Calculated properties

Calculations on Ag8Al (I4/mmm, tetragonal) (+3% biaxial strain in the (110) plane) with SevenNet-l3i5 (machine-learned potential) yield a strain energy per atom of 4.993 meV/atom and an average in-plane stress (tensile positive) of 1.326 GPa. With DFT (PBEsol), we obtain for AcRhH6 (R-3m, rhombohedral) (-2% biaxial strain in the (0001) plane) a strain energy per atom of 3.622 meV/atom and an average in-plane stress (tensile positive) of -3.061 GPa. With PET-MAD-S 1.6 (machine-learned potential), we obtain for NaCl-type gallium monotelluride (+2.25% biaxial strain in the (001) plane) a strain energy per atom of 7.588 meV/atom and an average in-plane stress (tensile positive) of 2.030 GPa. Calculations on In2Al5P3As4 (R3m, rhombohedral) (-1.5% uniaxial strain along [0001]) with DFT (r2SCAN) yield a strain energy per atom of 2.219 meV/atom and a uniaxial tensile stress (negative in compression) of -2.027 GPa. Calculations on ordered MgSe0.25Te0.75 (R3m, rhombohedral) (-2.4% biaxial strain in the (0001) plane, other dimensions held) with DFT (r2SCAN) yield a strain energy per atom of 11.01 meV/atom and an average in-plane stress (tensile positive) of -2.422 GPa. With DFT (PBEsol), we obtain for In3Ga2P4Sb (R3m, rhombohedral) (+1.6% biaxial strain in the (0001) plane, other dimensions held) a strain energy per atom of 5.737 meV/atom and an average in-plane stress (tensile positive) of 2.224 GPa. Calculations on K2HOCl (P21/m, monoclinic) (-1% uniaxial strain along [001]) with PBEsol+D3 yield a strain energy per atom of 0.220 meV/atom and a uniaxial tensile stress (negative in compression) of -0.339 GPa. Calculations on Zn4InGaO7 (P63/mmc, hexagonal) (-2.4% biaxial strain in the (11-20) plane) with DFT (PBEsol) yield a strain energy per atom of 9.039 meV/atom and an average in-plane stress (tensile positive) of -4.980 GPa. Calculations on Sn2GeSe3 (P3m1) (+0.8% biaxial strain in the (11-20) plane) with MACE-MPA-0 (machine-learned potential) (remark: doubtful) yield a strain energy per atom of 0.685 meV/atom and an average in-plane stress (tensile positive) of 0.412 GPa. With rMS-RPBEl, we obtain for ordered Mg0.5Zn0.5O (P4/nmm, tetragonal) (+3% uniaxial strain along [100]) a strain energy per atom of 6.571 meV/atom and a uniaxial tensile stress (negative in compression) of 6.908 GPa. With DFT (r2SCAN), we obtain for InAl3N3As (R3m) (+1.5% biaxial strain in the (0001) plane) (remark: doubtful) a strain energy per atom of 4.427 meV/atom. With MACE-MPA-0 (machine-learned potential), we obtain for HfZrN2O (I4mm) (+1.5% uniaxial strain along [110], other dimensions held) a strain energy per atom of 3.038 meV/atom and a uniaxial tensile stress (negative in compression) of 3.613 GPa. With PET-OMAD-S (machine-learned potential), we obtain for Ti2TaMo3 (Cmmm, orthorhombic) (+1% uniaxial strain along [100]) a strain energy per atom of 0.355 meV/atom and a uniaxial tensile stress (negative in compression) of 0.737 GPa. Calculations on SrAgSCl (P4/nmm) (-1.2% uniaxial strain along [001]) with DFT (r2SCAN) yield a strain energy per atom of 0.408 meV/atom and a uniaxial tensile stress (negative in compression) of -0.465 GPa. Calculations on ScGaAl2N4 (P-42m, tetragonal) (-4.5% uniaxial strain along [001], other dimensions held) with WC yield a strain energy per atom of 19.62 meV/atom and a uniaxial tensile stress (negative in compression) of -11.35 GPa. Calculations on CsAgMgTe2 (I-4m2, tetragonal) (+1.5% uniaxial strain along [100]) with DFT (PBEsol) yield a strain energy per atom of 0.991 meV/atom and a uniaxial tensile stress (negative in compression) of 0.669 GPa. Calculations on CdZn2HgSeTe3 (Cm, monoclinic) (+2% biaxial strain in the (001) plane) with DFT (LDA) yield a strain energy per atom of 3.885 meV/atom and an average in-plane stress (tensile positive) of 1.057 GPa. With DFT (PBEsol), we obtain for LiTlZrF6 (P312) (-3% biaxial strain in the (0001) plane) a strain energy per atom of 5.262 meV/atom and an average in-plane stress (tensile positive) of -1.705 GPa. Calculations on Cu2SnTe3 (Imm2, orthorhombic) (+3% biaxial strain in the (010) plane) with PET-OMAD-S (machine-learned potential) yield a strain energy per atom of 13.40 meV/atom and an average in-plane stress (tensile positive) of 2.471 GPa. With hybrid DFT (HSE06), we obtain for In3Al2P4Sb (R3m, rhombohedral) (+4.5% biaxial strain in the (0001) plane, other dimensions held) a strain energy per atom of 46.82 meV/atom and an average in-plane stress (tensile positive) of 5.999 GPa. With DFT (r2SCAN), we obtain for ordered PbSe0.5Te0.5 (R-3m, rhombohedral) (-1.5% biaxial strain in the (0001) plane) a strain energy per atom of 3.145 meV/atom and an average in-plane stress (tensile positive) of -1.061 GPa. With DFT (PBEsol), we obtain for rhombohedral beta-CuCNS (+2% uniaxial strain along [11-20]) a strain energy per atom of 0.821 meV/atom and a uniaxial tensile stress (negative in compression) of 0.787 GPa. With DFT (r2SCAN), we obtain for wurtzite ZnO (P63mc) (-1% biaxial strain in the (10-10) plane) a strain energy per atom of 1.381 meV/atom and an average in-plane stress (tensile positive) of -1.862 GPa. Calculations on LiLa2NbO6 (P21/c, monoclinic) (+1% biaxial strain in the (001) plane, other dimensions held) with MACE-MPA-0 (machine-learned potential) yield a strain energy per atom of 1.819 meV/atom and an average in-plane stress (tensile positive) of 2.138 GPa. Calculations on Nowotny–Juza lithium zinc nitride (-0.5% uniaxial strain along [111]) with SCAN yield a strain energy per atom of 0.188 meV/atom and a uniaxial tensile stress (negative in compression) of -1.096 GPa. Calculations on zinc-blende gallium(III) antimonide (+6.75% shear strain between [110] and [001]) with DFT (PBEsol) yield a strain energy per atom of 15.35 meV/atom and a σ_shear of 2.521 GPa. With DFT (PBEsol), we obtain for ordered In0.5Al0.5N (R3m, rhombohedral) (+1.6% biaxial strain in the (10-10) plane, other dimensions held) a strain energy per atom of 7.742 meV/atom and an average in-plane stress (tensile positive) of 5.975 GPa. With DFT (PBEsol), we obtain for Ga2AlB3N2P4 (Cm, monoclinic) (+1.5% biaxial strain in the (001) plane, other dimensions held) a strain energy per atom of 6.053 meV/atom and an average in-plane stress (tensile positive) of 4.792 GPa. With MACE-MPA-0 (machine-learned potential), we obtain for InGaBAlP4 (Pm, monoclinic) (-3.6% uniaxial strain along [001], other dimensions held) a strain energy per atom of 13.22 meV/atom and a uniaxial tensile stress (negative in compression) of -6.019 GPa. With DFT (PBEsol), we obtain for ordered Al1.5Ga0.5O3 (Pc, monoclinic) (-2% uniaxial strain along [010]) a strain energy per atom of 4.285 meV/atom and a uniaxial tensile stress (negative in compression) of -8.022 GPa. With DFT (r2SCAN), we obtain for zinc-blende cadmium(II) selenide (-3% biaxial strain in the (110) plane, other dimensions held) a strain energy per atom of 19.90 meV/atom and an average in-plane stress (tensile positive) of -3.901 GPa. Calculations on MgO (Fm-3m) (-1% uniaxial strain along [001]) with rigid-ion Morse (force field) yield a strain energy per atom of 0.746 meV/atom and a uniaxial tensile stress (negative in compression) of -2.551 GPa.